First-principles data

At the DFT (r2SCAN) level, Hf2CrMn (Fm-3m) (-2% uniaxial strain parallel to [111]) shows a mean density of states in a window of roughly ±0.2 eV centred on E_F of 0.592 states/eV per atom, an average Fermi velocity of 3.512 10⁵ m/s, a spin polarization around the Fermi energy of -72.68 %, a largest on-site spin moment of 2.835 Bohr magnetons, an E_strain of 3.550 meV/atom and a uniaxial stress σ (positive in tension) of -3.429 GPa.
At the DFT (r2SCAN) level, AgMnSi (P4/nmm) shows a mean density of states in a window of roughly ±0.2 eV centred on E_F of 0.382 states/eV per atom, a spin polarization around the Fermi energy of -20.97 % and a largest on-site spin moment of 2.578 Bohr magnetons.
At the hybrid DFT (HSE06) level, TmCd3 (Pm-3m) shows a mean density of states in a window of roughly ±0.2 eV centred on E_F of 0.468 states/eV per atom, a spin polarization around the Fermi energy of -0.29 % and a largest on-site spin moment of 1.071 Bohr magnetons.
At the DFT (LDA) level, dhcp aluminium (P6_3/mmc) (+0.75% (0001) biaxial strain) shows a mean density of states in a window of roughly ±0.2 eV centred on E_F of 0.395 states/eV per atom, an average Fermi velocity of 13.01 10⁵ m/s, an E_strain of 1.032 meV/atom and a half-trace of the in-plane stress tensor (compression negative) of 1.279 GPa.